First-principles data

r2SCAN+SOC run on Hf3Pd2In3 in P-62m, hexagonal finished: cell volume per atom = 20.0 Å3/atom
MACE-MPA-0 (machine-learned potential) run on Sr2CuGe in R3m finished: lowest optical-branch frequency at the BZ center (negative for an imaginary mode) = 77.50 cm-1
PBEsol run on Rb2AgYF6 in Fm-3m, cubic finished: cell volume per atom = 18.6 Å3/atom
HSE06 run on Pb3Sn2HgS6 in C2/m, monoclinic finished: cell volume per atom = 25.5 Å3/atom
r2SCAN run on Ta3Ti3In2 in I4mm, tetragonal finished: elastic stiffness constant C33 = 182.4 GPa, elastic stiffness constant C44 = 94.11 GPa, isotropic Poisson ratio (VRH) = 0.285, longitudinal sound velocity vl (polycrystalline) = 4.686 km/s, aggregate shear-wave velocity VS = 2.567 km/s, Debye temperature ΘD from the average sound velocity = 322.8 K
r2SCAN run on Cd3Zn5S4Se4 in P3m1, trigonal, at 6 GPa finished: cell volume per atom = 21.5 Å3/atom
MACE-MPA-0+D3(BJ) (machine-learned potential) run on K2NaGeOF5 in I4mm, +2.25% biaxial strain in the (110) plane finished: cell volume per atom = 14.9 Å3/atom
MACE-MPA-0 (machine-learned potential) run on YSc4GaN6 in P3m1, on the lattice of YSc4InN6 finished: Voigt–Reuss–Hill shear modulus = 93.71 GPa, Young's modulus E in the Hill approximation = 232.8 GPa, elastic stiffness constant C11 = 316.8 GPa, elastic stiffness constant C12 = 86.88 GPa, elastic stiffness constant C13 = 52.61 GPa, elastic stiffness constant C33 = 334.6 GPa